Within r2SCAN+D4, Bi₂Se₃ (P2₁/m) is found to have a conduction-band effective mass of 0.19 m_0. When Bi2Se3 (trigonal, R-3m) is measured, the electron mass is 0.15 m_e (density-of-states).